First-principles data

According to r²SCAN, a pair made of a substitutional vanadium impurity at the Si site and a substitutional Al impurity at the Si site in 4H-carborundum (4H polytype, charge 0, on the Si site with 4 C at 1.89 to 1.90 Å and the Si site with 4 C at 1.88 to 1.89 Å, atom: V with 4 C at 1.88 to 1.94 Å, part of the defect) has a ground-state Bader charge of V of 1.62 e.
At the r²SCAN level, vacancy-mediated vanadium diffusion in Mo3Al (Pm-3n) (Mo-site substitutional–vacancy pair, vacancy also on the Mo site) shows a Bader charge on V in the most stable configuration of 0.70 e, a magnetic moment of the vanadium atom in the minimum-energy configuration of 0 μB, a defect relaxation volume in the ground state of -6.1 Å^3, a nearest vanadium-molybdenum separation in the lowest-energy state of 2.43 Å and a nearest vanadium-aluminum separation in the lowest-energy state of 2.74 Å.